| compound | space group | system | method | lowest optical phonon frequency at Γ (imaginary shown as negative) [1/cm] |
|---|---|---|---|---|
| AlGa4N4As | I-4m2 | at 10 GPa | r2SCAN | 73.21 |